Computed values

When Hf diffusing along the (10-12)[1-210] STGB of hcp Ru is calculated with RPBE (remark: the same calculation in r2SCAN missed its lab check), the energy of Hf in the substitutional position above its ground-state configuration there is 0.00 eV and the energy of the Hf–vacancy pair on the Ru lattice sites above the Hf ground-state configuration there is 1.19 eV. We ran HSE06 on a regular arsenic-arsenic bond near the interface of Al2O3 with the arsenic-terminated (001) face of In0.5Ga0.5As (1.2 Å into the In0.5Ga0.5As from interface 1, the upper As-terminated (001) face of In0.5Ga0.5As against Al2O3, total charge 0, reaction: among the atoms of As-As + NH3, a step that breaks As-Al, O-Al and N-H and forms As-H) (remark: one path at one site in one model; a more direct path may be much lower; the products have a lower arrangement; not checked against measurements) and found that its ETS − EFS is 0.98 eV. When the reactant complex of the gas-phase protolysis AlH(CH3)2 + CH3C(O)OH → AlH(CH3C(O)O)(CH3) + CH4 (singlet) is calculated with ωB97X-D3(BJ), the Al–C distance (bond broken in the reaction) is 2.01 Å, the Al-C Mayer bond order (bond broken by the reaction) is 0.91, the H–O distance (bond broken in the reaction) is 1.00 Å, the H-O Mayer bond order (bond broken by the reaction) is 0.87, the distance between the Al and O atoms that become bonded in the reaction is 1.97 Å and the Mayer bond order of the Al–O bond formed in the reaction is 0.49. We ran HSE06 on r2SCAN geometries on the metal with the most spin at an O vacancy (charge +1) in amorphous In-Ga oxide (In:Ga = 1:5) (remark: not checked against measurements; a learned potential made the glass; this method's Ga and In couplings were 30 to 70% too small in two measured radicals; the isotropic part lacks core polarization; such forms are almost never the stable ones; some sites may ionize in a larger cell; some sites aren't minima in HSE06) and found that its site-averaged isotropic hyperfine coupling constant of ⁶⁹Ga over 22 sites where that is Ga is 2093 MHz, its lowest isotropic hyperfine coupling of gallium-69 over 22 sites where that is Ga is 1134 MHz, its isotropic ⁶⁹Ga hyperfine coupling, highest of 22 sites where that is Ga is 4160 MHz, its 1σ of the isotropic ⁶⁹Ga HFC over 22 sites where that metal is Ga is 853 MHz and its isotropic ⁶⁹Ga hyperfine coupling (mean over the 19 sites where it's bonded to 3 O) is 2160 MHz.